Computed values

Ca$_2$La$_2$MgTi$_3$O$_{12}$ (space group P1) by r²SCAN (remark: signs depend on the cell's orientation) -> d$_{21}$ 1.3 pC/N, d$_{22}$ -0.5 pC/N, d$_{23}$ -0.7 pC/N, d$_{24}$ -4.8 pC/N, d$_{25}$ 9.8 pC/N, d$_{26}$ 30.7 pC/N
Si$_2$ON$_2$ (space group Cmc2$_1$) by r²SCAN (remark: signs depend on the cell's orientation) -> d$_{15}$ 2.6 pC/N, d$_{24}$ 0.9 pC/N, d$_{31}$ 0.8 pC/N, d$_{32}$ 0.4 pC/N, d$_{33}$ -1.1 pC/N
Ga8As7P (space group F-43m) by r²SCAN (remark: signs depend on the cell's orientation) -> d$_{14}$ 3.8 pC/N
SrCaMgSi2O7 (space group P21) by r²SCAN (remark: signs depend on the cell's orientation) -> d$_{14}$ -2.6 pC/N, d$_{16}$ -5.0 pC/N, d$_{21}$ -3.4 pC/N, d$_{22}$ -2.5 pC/N, d$_{23}$ 2.1 pC/N, d$_{25}$ 0.9 pC/N
Na3POS3 (space group Cmc21) by r²SCAN (remark: signs depend on the cell's orientation) -> d$_{15}$ 7.8 pC/N, d$_{24}$ 10.5 pC/N, d$_{31}$ 5.2 pC/N, d$_{32}$ 4.0 pC/N, d$_{33}$ -9.1 pC/N
Mg$_3$ZnO$_4$ (space group Cm) by r²SCAN (remark: signs depend on the cell's orientation) -> d$_{31}$ -10.6 pC/N, d$_{32}$ 4.7 pC/N, d$_{33}$ 3.8 pC/N, d$_{35}$ -10.2 pC/N
SrAu2F8 (space group I422) by r²SCAN (remark: signs depend on the cell's orientation) -> d$_{14}$ 0.9 pC/N
sulvanite Cu$_3$NbS$_4$ by r²SCAN (remark: signs depend on the cell's orientation) -> d$_{14}$ -4.9 pC/N
ZnIn2Te3S (space group P1) by r2SCAN+rVV10 and r2SCAN (remark: signs depend on the cell's orientation) -> d$_{11}$ 1.8 pC/N, d$_{12}$ -1.2 pC/N, d$_{13}$ -0.7 pC/N, d$_{14}$ 5.1 pC/N, d$_{15}$ -0.1 pC/N, d$_{16}$ 0.7 pC/N
MgZnS$_2$ (space group Cm) by r²SCAN (remark: signs depend on the cell's orientation) -> d$_{11}$ 3.2 pC/N, d$_{12}$ -0.9 pC/N, d$_{13}$ -2.3 pC/N, d$_{15}$ 2.2 pC/N, d$_{24}$ -6.7 pC/N, d$_{26}$ -2.1 pC/N
Cd$_2$TeS (space group P3m1) by r2SCAN+rVV10 and r2SCAN (remark: signs depend on the cell's orientation) -> d$_{15}$ 12.9 pC/N, d$_{22}$ -5.1 pC/N, d$_{31}$ 3.3 pC/N, d$_{33}$ -7.6 pC/N
Sr3Fe3NbSi2O14 (space group P321) by r2SCAN+U and HSE06 (remark: signs depend on the cell's orientation) -> d$_{11}$ -7.8 pC/N, d$_{14}$ -3.1 pC/N
RbOH (space group Cmc2$_1$) by r²SCAN (remark: signs depend on the cell's orientation) -> d$_{15}$ -4.8 pC/N, d$_{24}$ -2.6 pC/N, d$_{31}$ 2.4 pC/N, d$_{32}$ 8.1 pC/N, d$_{33}$ -7.5 pC/N
Ag2AlSbS4 (space group P1) by r²SCAN (remark: signs depend on the cell's orientation) -> d$_{21}$ 21.3 pC/N, d$_{22}$ -24.7 pC/N, d$_{23}$ 1.1 pC/N, d$_{24}$ -13.3 pC/N, d$_{25}$ -15.5 pC/N, d$_{26}$ -29.1 pC/N
Ag$_3$InF$_8$ (space group P1) by PBEsol+U (remark: signs depend on the cell's orientation) -> d$_{31}$ 0.8 pC/N, d$_{32}$ -0.9 pC/N, d$_{33}$ 1.6 pC/N, d$_{34}$ 1.3 pC/N, d$_{35}$ 0.1 pC/N, d$_{36}$ -2.7 pC/N
Cd2TeSe (space group P3m1) by r2SCAN+rVV10 and r2SCAN (remark: signs depend on the cell's orientation) -> d$_{15}$ 10.3 pC/N, d$_{22}$ -3.5 pC/N, d$_{31}$ 2.9 pC/N, d$_{33}$ -5.7 pC/N
AgB$_3$O$_5$ (space group Pna2$_1$) by r²SCAN (remark: signs depend on the cell's orientation) -> d$_{15}$ 0.2 pC/N, d$_{24}$ 2.6 pC/N, d$_{31}$ -2.7 pC/N, d$_{32}$ 3.4 pC/N, d$_{33}$ -1.7 pC/N
Cd7ZnTe8 (space group F-43m) by r2SCAN+rVV10 and r2SCAN (remark: signs depend on the cell's orientation) -> d$_{14}$ -3.6 pC/N
CdGeN$_2$ (space group I$\bar{4}$2d) by r²SCAN (remark: signs depend on the cell's orientation) -> d$_{14}$ 5.3 pC/N, d$_{36}$ 5.5 pC/N
NbV$_3$O$_8$ (space group Cm) by r2SCAN+U and HSE06 (remark: signs depend on the cell's orientation) -> d$_{11}$ 4.9 pC/N, d$_{12}$ -0.8 pC/N, d$_{13}$ -2.2 pC/N, d$_{15}$ 0.0 pC/N, d$_{24}$ 1.2 pC/N, d$_{26}$ -2.5 pC/N
BiAs$_2$S$_4$ (space group P1) by r2SCAN+rVV10 and r2SCAN (remark: signs depend on the cell's orientation) -> d$_{11}$ -17.3 pC/N, d$_{12}$ -6.0 pC/N, d$_{13}$ 29.6 pC/N, d$_{14}$ -0.4 pC/N, d$_{15}$ -61.4 pC/N, d$_{16}$ -49.2 pC/N
Pb3Zr2TiO9 (space group Cm) by r²SCAN (remark: signs depend on the cell's orientation) -> d$_{31}$ 47.1 pC/N, d$_{32}$ 5.8 pC/N, d$_{33}$ -52.2 pC/N, d$_{35}$ 36.0 pC/N
Ta2RuPtSn2 (space group I-42d) by r²SCAN (remark: signs depend on the cell's orientation) -> d$_{14}$ 9.9 pC/N, d$_{36}$ 10.9 pC/N
Al$_4$(P$_2$S$_6$)$_3$ (space group C2) by r2SCAN+rVV10 and r2SCAN (remark: signs depend on the cell's orientation) -> d$_{14}$ -2.2 pC/N, d$_{16}$ -2.3 pC/N, d$_{21}$ -1.1 pC/N, d$_{22}$ 1.1 pC/N, d$_{23}$ 0.4 pC/N, d$_{25}$ 1.6 pC/N